According to DFT (PBEsol), a sheet of GeSn3O4 has a conduction band minimum below the vacuum level of 2.90 eV.
According to rev-vdW-DF2, Hf$_{8}$C$_{5}$ [R-3m] has an average DOS within approximately ±0.4 eV of the Fermi level of 0.391 states/eV per atom.
According to MACE-MPA-0 (machine-learned potential), NbTiO$_{4}$ [P2$_{1}$/c] (remark: without LO-TO splitting) has a highest phonon wavenumber at q = 0 (without LO–TO splitting) of 576 cm^-1.
According to r2SCAN meta-GGA, Ca$_{4}$In$_{2}$Mn$_{2}$O$_{11}$ [P4/mmm] (remark: not the ground state) has a maximum site-projected spin moment of 2.383 Bohr magnetons.
At the PET-OMat-S+D3(BJ) (machine-learned potential) level, BaBeS2 [P3m1] shows an elastic stiffness constant C$_{11}$ of 33.43 GPa, an elastic stiffness constant C$_{12}$ of 31.45 GPa, an elastic stiffness constant C$_{13}$ of 32.40 GPa, an elastic stiffness constant C$_{33}$ of 134.8 GPa and an elastic stiffness constant C$_{44}$ of -62.11 GPa.
According to LAK, ZrAgSi2 [P4/nmm] has an average DOS within approximately ±0.2 eV of the Fermi level of 0.378 states/eV per atom.
According to PBE+U, Gd3Pt2Ga5Ge4 [Immm] has a V/N of 19.5 Å3/atom.
At the DFT (PBEsol) level, a two-dimensional structure of MoVS$_{3}$Te (under an in-plane biaxial strain of +1.2%) shows an average DOS within approximately ±0.2 eV of the Fermi level of 0.605 states/eV per atom, a maximum site-projected spin moment of 0.000 Bohr magnetons, an elastic strain energy of 2.770 meV/atom and an average in-plane stress (tensile positive) of 1.376 N/m.
According to DFT (PBEsol), Ni$_{4}$AgCuSn$_{2}$ [P4/mmm] ([100] axis strained uniaxially by -0.5%) has a computed E$_{gap}$ of 0.00 eV.
At the r2SCAN meta-GGA level, NbTaC$_{2}$ [P4/mmm] shows an average DOS within approximately ±0.2 eV of the Fermi level of 0.324 states/eV per atom and an average band velocity magnitude at E$_{F}$ of 8.960 10⁵ m/s.
At the rigid-ion Morse (force field) level, BaSc$_{2}$TiO$_{6}$ [R32] shows a V/N of 13.2 Å3/atom.
According to RPBE, a two-dimensional structure of Hf$_{3}$Zr$_{2}$S$_{10}$ (uniaxially strained by +1.5% along a shortest lattice vector, transverse dimensions unchanged) (remark: doubtful) has a CBM effective mass of 0.56 m_0.
According to GFN1-xTB (tight binding), Ge$_{3}$C [P-3m1] (remark: without LO-TO splitting) has a highest phonon wavenumber at q = 0 (without LO–TO splitting) of 674 cm^-1.
At the HSE06@PBE level, HZO [P-4m2] ([110] axis strained uniaxially by -0.8%) shows a computed smallest direct gap of 6.382 eV.
According to DFT (PBEsol), a two-dimensional structure of tungsten disulfide (under an in-plane biaxial strain of +1%) has a conduction band minimum below the vacuum level of 3.99 eV.
According to DFT (PBEsol), cobalt monosilicide [P6$_{3}$/mmc] has an average DOS within approximately ±0.2 eV of the Fermi level of 0.490 states/eV per atom and a ΔE (vs. P213 phase) of 279.6 meV/atom.